DFT results

DFT-r2SCAN gives tetragonal HgO a reflectance at 450 nm of 26 %, a reflectance at 550 nm of 29 %, a reflectance at 633 nm of 29 % and a reflectance at 650 nm of 29 %.

r2SCAN shifted to the HSE06 gap gives PbHo2S4 (Pnma) (remark: 4f levels left out) a direct optical absorption onset E$_{onset}$ at 1 μm⁻¹ of 3.47 eV, a calculated blueshift of the absorption onset from the bandgap of 0.34 eV, a direct optical absorption onset E$_{onset}$ at 10 μm⁻¹ of 3.77 eV, a direct contribution to the absorption coefficient at 589 nm of 0.00 per μm and a photovoltaic efficiency limit of a 0.5 μm film from direct optical transitions of 1.3 %.